Calculations on wurtzite AlN with 8.33% Gd on the cation sublattice ((0001) film, +3% biaxial strain, one Al$_{44}$Gd$_4$N$_{48}$ SQS, single-domain) with r²SCAN+rVV10 (remark: not checked against measurements) yield a piezoelectric constant e33 of 2.25 C/m², a piezoelectric constant e31 of -0.48 C/m², a piezoelectric constant e15 of -0.14 C/m² and a piezoelectric constant e31,f of a clamped film of -1.39 C/m².
With PBEsol, we obtain for polar orthorhombic HfO$_2$ containing Si on 12.5% of the cation sites in a planar arrangement, adjacent cation planes normal to the a axis being filled in turn (fully relaxed (zero stress), Hf$_{28}$Si$_4$O$_{64}$ supercell, single ferroelectric domain, Voigt axes 1 ∥ long lattice vector and 3 ∥ P counted from fluorite) (remark: not checked against measurements) a piezoelectric constant e33 of -1.18 C/m², a piezoelectric constant e31 of -1.32 C/m², a piezoelectric constant e32 of -1.23 C/m², a piezoelectric constant e15 of -0.20 C/m² and a piezoelectric constant e24 of 0.79 C/m².